Calculated properties

MoSi2 [I4/mmm], C11b structure, in tension along [110], other stresses relaxed by DFT-r2SCAN => elastic modulus E in the small-strain limit 450 GPa
cubic NbN [Fm-3m], tensile loading in the [110] direction, uniaxial stress state by DFT-r2SCAN (remark: in r2SCAN the structure is unstable, or nearly so, even before it's strained) => elastic modulus E in the small-strain limit 223 GPa
cubic BAs [F-43m], tensile loading in the [100] direction, uniaxial stress state by DFT-r2SCAN => elastic modulus E in the small-strain limit 263 GPa
RuAl [Pm-3m], in tension along [211], other stresses relaxed by DFT-r2SCAN => elastic modulus E in the small-strain limit 306 GPa